DFT results

AlN, H-Zn pair (H_i–Zn_Al), spin-1/2 center with charge -1, near-Cs symmetry by DD-PBE0 on HSE06 geometries (remark: this charge is never the stable one) => total spin population on the Al atoms 0.08 electrons, total spin population on the H atoms 0.54 electrons, total spin population on the N atoms 0.39 electrons, total spin population on the Zn atoms 0.00 electrons
alpha-Al2O3, vacancy-Y pair (v_O–Y_Al), -1 charge state, S = 1/2, symmetry close to C1 by PBEsol on HSE06 geometries => total spin population on the Al atoms 0.38 electrons, total spin population on the O atoms 0.27 electrons, total spin population on the Y atoms 0.35 electrons